Calculated properties

According to DFT (PBE), the (001) surface of Pt2Pd3 (space group Immm) (7.0 Å film) has a work function of 4.78 eV.

At the r2SCAN meta-GGA level, the CoAl₆ (001) surface (space group C2/m, #12) (6.3 Å film) shows a work function of 4.11 eV.